First-principles data

1. MgNi3Sn2 in P6/mmm, 119Sn Mössbauer spectrum: r²SCAN isomer shift at Sn nuclei (CaSnO3 or SnO2 standard) 1.59 mm/s, nuclear quadrupole splitting of Sn 1.81 mm/s, EFG V_zz (Sn) -21.9 ×10²¹ V/m², η_Q(Sn) 0.00
2. hexagonal La-Ag-Sn compound LaAgSn in P63mc, hexagonal, 119Sn nuclear gamma resonance (NGR) spectrum: r²SCAN isomer shift at Sn nuclei (CaSnO3 or SnO2 standard) 1.82 mm/s, nuclear quadrupole splitting of Sn -0.26 mm/s, EFG V_zz (Sn) 3.09 ×10²¹ V/m², η_Q(Sn) 0.00